First-principles data

| Formula | Space group | System | Theory | Formation energy [eV] |
|---|---|---|---|---|
| rhombohedral Sr4AuN2I | R-3m | neutral vacant gold site (Vac_Au), 32-atom cell, chemical potentials of the pure elements | r2SCAN | 0.87 |
| tetragonal Mg2Rh2Zn | P4/mbm | neutral magnesium-on-zinc antisite defect (Mg_Zn), 40-atom cell, chemical potentials of the pure elements | SevenNet-l3i5 (machine-learned potential) | 0.27 |
| monoclinic Y3RhPd2In2Sn | Cm | neutral yttrium-on-indium antisite defect (Y_In), 27-atom cell, chemical potentials of the pure elements | PBEsol | 0.49 |
| tetragonal Mn2Pd7Sn3 | I4/mmm | neutral manganese-on-tin antisite defect (Mn_Sn) (8-fold site), 24-atom cell, chemical potentials of the pure elements | r2SCAN | 0.39 |